DFT results

Formula	Space group	Functional	Remark	Result	measured
Al3NiCuIrSc3	P-62m, No. 189	PET-OMat-S (machine-learned potential)	-	elastic constant C44 45.00 GPa; Poisson's ratio (Hill average) 0.393; longitudinal speed of sound in a polycrystal 4.871 km/s; transverse speed of sound in a polycrystal 2.044 km/s; elastic Debye temperature 267.9 K	-
trizinc diarsenide	P-3m1, No. 164	MACE-MPA-0 (machine-learned potential)	-	elastic constant C44 8.99 GPa; Poisson's ratio (Hill average) 0.426; longitudinal speed of sound in a polycrystal 3.643 km/s; transverse speed of sound in a polycrystal 1.310 km/s; elastic Debye temperature 165.9 K	Zn3As2 (phase not stated): longitudinal speed of sound 4385 m/s (polycrystal, ultrasonic), transverse speed of sound 1980 m/s (polycrystal, ultrasonic); Zn3As2 (tetragonal): Debye temperature 275 K (120 K)
Hf2Zr2TiS10	R3m	MACE-MPA-0 (machine-learned potential)	-	elastic constant C44 27.88 GPa; Poisson's ratio (Hill average) 0.244; longitudinal speed of sound in a polycrystal 5.413 km/s; transverse speed of sound in a polycrystal 3.148 km/s; elastic Debye temperature 397.1 K	-
GaInMgTe4	I-4, No. 82	MACE-MPA-0 (machine-learned potential)	-	elastic constant C44 20.18 GPa; Poisson's ratio (Hill average) 0.276; longitudinal speed of sound in a polycrystal 3.067 km/s; transverse speed of sound in a polycrystal 1.706 km/s; elastic Debye temperature 173.1 K	-
Ga6InAs7	R3m, No. 160	MACE-MPA-0 (machine-learned potential)	-	elastic constant C44 24.65 GPa; Poisson's ratio (Hill average) 0.293; Vickers hardness (empirical estimate) 4.295 GPa; longitudinal speed of sound in a polycrystal 4.358 km/s; transverse speed of sound in a polycrystal 2.357 km/s; elastic Debye temperature 269.6 K	-
Ga3Ge2	R-3m, No. 166	MACE-MPA-0 (machine-learned potential)	doubtful: it relaxed to a cell whose proportions differ from the given one's by over 8%	elastic constant C44 26.21 GPa; Poisson's ratio (Hill average) 0.375; longitudinal speed of sound in a polycrystal 3.069 km/s; transverse speed of sound in a polycrystal 1.373 km/s; elastic Debye temperature 170.1 K	-
Pt3Rh2Fe	P3m1, No. 156	MACE-MPA-0 (machine-learned potential)	-	elastic constant C44 68.25 GPa; Poisson's ratio (Hill average) 0.335; longitudinal speed of sound in a polycrystal 4.686 km/s; transverse speed of sound in a polycrystal 2.336 km/s; elastic Debye temperature 318.5 K	-
Co2Fe7	P-3m1, No. 164	PET-OMat-S (machine-learned potential)	-	elastic constant C44 79.99 GPa; Poisson's ratio (Hill average) 0.278; longitudinal speed of sound in a polycrystal 5.970 km/s; transverse speed of sound in a polycrystal 3.308 km/s; elastic Debye temperature 486.1 K	-